The (001) surface of Mg2IrZn2 (C2/c) (13.2 Å film) was studied in r2SCAN+SOC, where its density of states within about 0.2 eV of the Fermi level equals 0.240 states/eV per atom. Within DFT-PBEsol, In2RbCsO2 (Cm) (remark: without LO-TO splitting) is found to have a top optical phonon of 382 cm-1. Pb25Na2Se27 (R3m) (well-separated dopants) was studied in DFT (r2SCAN), where its shortest distance between the two Na atoms equals 7.520 Å. Within PET-MAD-S 1.6 (machine-learned potential), a Ga substitutional on Au (Ga(Au)) in Ag2Au (Fddd) (1 of 8 replaced) is found to have a substitution energy of 0.16 eV. A sheet of Sb6S4Te5 (Cm) (2 layers) was studied in HSE06+D3(BJ), where its calculated band gap equals 0.87 eV. Na substituting for Hf in YHfIr2 (P4/mmm) (1 in 8) was studied in PET-OMat-S (machine-learned potential), where its substitution energy equals 2.82 eV. Within hybrid DFT (HSE06), a neutral vacancy on the Se sublattice (V(Se)) (next to 3 Pb and 3 Sn) in SnPb2Se2Te (P3m1) (vs. pure elements, 24 atoms/cell) is found to have a defect formation energy of 2.29 eV. Ta2MoGe2Si4 (C2) was studied in DFT (r2SCAN), where its calculated band gap equals 0.00 eV. Within r2SCAN+rVV10, a Cr substitutional on Fe (Cr(Fe)) in Co2FeS4 (I41/amd) (1 of 4 replaced) is found to have a density of states within about 0.4 eV of the Fermi level of 0.748 states/eV per atom. Within DFT (r2SCAN), neutral Al on the La site (Al(La)) in Al4ZnCu3La2 (P-4m2) (30-atom simulation cell) is found to have a density of states within about 0.4 eV of the Fermi level of 0.449 states/eV per atom. SnCoLa5 (P4/mmm) was studied in PBEsol+DMFT, where its largest lasting moment of a d shell in the paramagnet equals 0.282 μB and its largest instantaneous moment of a d shell equals 1.509 μB. Neutral Li on the Ru site (Li(Ru)) in RuSr2LiO6 (Fm-3m) (40-atom simulation cell) was studied in DFT-PBEsol, where its density of states within about 0.4 eV of the Fermi level equals 0.628 states/eV per atom. A sheet of PbZnTe2 (R3m) (1 layer) was studied in rVV10 (remark: doubtful), where its electron affinity equals 4.51 eV. Within DFT-PBEsol, a neutral N interstitial (N(i)) in Zr8C3N4 (C2/m) (30-atom simulation cell) is found to have a density of states within about 0.4 eV of the Fermi level of 0.277 states/eV per atom. A 2D sheet of VCu2S4 (P-42m) (2 ML) was studied in MGGAC, where its calculated band gap equals 0.00 eV. Pb4BaSe5 (Immm) was studied in DFT-PBEsol, where its volume equals 29.7 Å³/atom.